[DFT (r2SCAN)] Na2BiSbO6 [Pnn2]: density = 5.98 g/cm³, energy above competing phases = 24 meV/atom, cohesive energy = 3.91 eV/atom
[DFT (r2SCAN)] AlSc12Se16 [I-43m]: energy of formation = -1.86 eV/atom
[r²SCAN+rVV10] CdSe2 [P-421m]: computed least direct gap = 1.53 eV
[DFT (r2SCAN)] Ga6AuBiBa4Se10S6(010) surface [Pm]: surface energy = 0.34 J/m2